DFT results

When a neutral N-site vacancy (V_{N}) (site 3 of 3) in monoclinic PbN3Cl [P21/m] (40-atom cell) is calculated with LDA, the total spin moment m_s of the cell is 1 Bohr magnetons and the largest atomic spin magnetic moment is 0.212 Bohr magnetons.
When the (10-11) surface of Ir3Sn4 [R-3m] (10.7 Å film) is calculated with optPBE-vdW, the E_vac − E_F is 4.50 eV.
When orthorhombic V2MoSi(110) surface [Ama2] (7.7 Å film) is calculated with PBEsol, the E_vac − E_F is 4.22 eV.
When a Cu-for-Zn substitution (Cu_{Zn}) in orthorhombic Mg5AgZn2 [Fmmm] (1 in 8) is calculated with BEEF-vdW, the DOS within ~0.4 eV of E_F is 0.335 states/eV per atom.
We ran r2SCAN+SOC on a neutral Ir self-interstitial (Ir_{i}) in tetragonal La2Ir4Sn3Ge [P-4m2] (30-atom cell) and found that its DOS within ~0.4 eV of E_F is 0.477 states/eV per atom.
When CoPt6In [Pmmm] is calculated with PBEsol, the a-axis lattice constant is 3.911 Å, the unit cell dimension b is 3.913 Å and the unit cell dimension c is 7.855 Å.
When orthorhombic La2Sb(001) surface [Pnma] (21.0 Å film) is calculated with WC, the DOS within ~0.2 eV of E_F is 1.192 states/eV per atom.
We ran HSE06 on a neutral Y vacancy in YAu2Si2 [I4/mmm] (25-atom cell) and found that its DOS within ~0.4 eV of E_F is 0.237 states/eV per atom.
We ran PET-OMAD-S (machine-learned potential) on tetragonal CsAgCdTe2 [I-4m2] and found that its lowest Γ-point phonon frequency excluding acoustic modes (imaginary reported as negative) is 30.13 cm-1.
We ran HISS on a sheet of Ge2STe [Pmc21] (4 layers) and found that its calculated lowest direct bandgap is 0.907 eV.
When a Se-for-S substitution (Se_{S}) in rhombohedral Pd3In2S2 [R-3m] (1 in 8) is calculated with AM05 (remark: doubtful: it includes the strain energy of another functional's geometry), the substitutional energy is 0.05 eV.
We ran HSE06 on a neutral Ga vacancy in In2GaN3 [C2221] (24-atom cell, from the pure elements) (remark: doubtful: it includes the strain energy of another functional's geometry) and found that its ΔE_f is 7.71 eV.
We ran r2SCAN+D3(BJ) on a S-for-Te substitution (S_{Te}) in tetragonal Hf3Te2 [I4/mmm] (5.56% S) and found that its a-axis lattice constant is 3.663 Å, its unit cell dimension c is 18.21 Å, its average nearest-neighbor distance at the 5-coordinate dopant site is 2.631 Å and its ΔV/V (per-atom volumes) is -0.995 %.
We ran PBEsol on a Li-for-Pd substitution (Li_{Pd}) (next to 6 Co and 6 Pd) in trigonal Fe2Co3Pd3 [P3m1] (8.33% Li) and found that its DOS within ~0.4 eV of E_F is 1.075 states/eV per atom, its spin polarisation near the Fermi level is -50.84 %, its total spin moment m_s of the cell is 45.24 Bohr magnetons and its largest atomic spin magnetic moment is 2.773 Bohr magnetons.
When Al substituting for Ga (site 3 of 4) in Ga2PAs [P1] (under +2% of biaxial strain in the (010) plane ({110} on the underlying cubic axes), 1 in 16) is calculated with PET-MAD-S 1.6 (machine-learned potential), the substitutional energy is -0.39 eV.
When a (100)-oriented film of YAl3O6 (about 10 Å thick (on the ordered crystal's own axes), with In for the outermost Al) is calculated with HSE06 (remark: doubtful: the cells may differ in a second way, such as a distortion that only some of them made, so their differences needn't come from the stated change), the calculated lowest direct bandgap is 2.988 eV.
When the (001) surface of CoS2 [Pa-3] (10.8 Å film) is calculated with PBEsol, the calculated bandgap is 0.00 eV. As measured, bulk CoS2 (Pa-3) has a band gap of 0 eV (a metal, no gap).
When a Si-for-B substitution (Si_{B}) in monoclinic AgBO2 [C2/m] (1 in 8) is calculated with BLYP (remark: doubtful: it includes the strain energy of another functional's geometry), the substitutional energy is 0.99 eV.
We ran PBEsol+SOC on PuTa2Rh9 [P-3m1] and found that its magnetic moment per atom is 0.24 μ_B/atom.
We ran HSE12 on a neutral Fe antisite on the Al site (Fe_{Al}) in rhombohedral Y2Fe3Al [R-3m] (24-atom cell) and found that its DOS within ~0.4 eV of E_F is 0.489 states/eV per atom, its spin polarisation near the Fermi level is -15.52 % and its largest atomic spin magnetic moment is 3.164 Bohr magnetons.
We ran HSEsol on a neutral interstitial H atom (H_{i}) in tetragonal Sr8AsP5 [I-4] (28-atom cell) and found that its DOS within ~0.4 eV of E_F is 0.612 states/eV per atom.
When cubic Cr2Pt6B [Fm-3m] is calculated with PBEsol, the magnetic moment per atom is 0.79 μ_B/atom.
We ran HSE06 on rhombohedral Ta3TiC4(11-20) surface [R-3m] (4.7 Å film) and found that its DOS within ~0.2 eV of E_F is 0.340 states/eV per atom.
When Pd4Al [P213] is calculated with PBEsol, the DOS within ~0.4 eV of E_F is 0.696 states/eV per atom.
When a Cd-for-In substitution (Cd_{In}) (site 2 of 2) in tetragonal In7AlAs8 [I-4m2] (1 in 14) is calculated with r²SCAN, the calculated max. energy gap near E_F is 0.306 eV and the calculated ε(lowest unoccupied) − ε(highest occupied) is 0.000 eV.
When a Sb-for-Sn substitution (Sb_{Sn}) in hexagonal Zr5Sn3Si [P63/mcm] (1 in 12) is calculated with r²SCAN, the substitutional energy is -0.54 eV.
We ran r²SCAN on orthorhombic ScNi2Ge3 [Fmmm] and found that its DOS within ~0.4 eV of E_F is 0.480 states/eV per atom.
When a (101) film of TiHg (about 14 Å thick) is calculated with r²SCAN (remark: doubtful), the E_vac − E_F is 4.44 eV.
We ran vdW-DF-cx on a (10-11)-oriented film of BaFe2H6 (about 9 Å thick (on the ordered crystal's own axes), with F for the outermost H) and found that its magnetic moment per atom is 0.61 μ_B/atom.
We ran r²SCAN on a Ge-for-O substitution (Ge_{O}) (site 2 of 3) in triclinic Ba2LaRuO6 [P-1] (1 in 18) (remark: not the ground state) and found that its average distance from the dopant site to its nearest neighbor is 1.807 Å and its ΔV/V (per-atom volumes) is 2.731 %.
We ran AM05 on B substituting for C in BaZnCO3F2 [P63/m] (25% B) and found that its calculated max. energy gap near E_F is 4.905 eV and its calculated ε(lowest unoccupied) − ε(highest occupied) is 0.048 eV.
When the (110) surface of GaInAs2 [Pmc21] (3.6 Å film) is calculated with HSE06, the E_vac − E_VBM is 5.62 eV.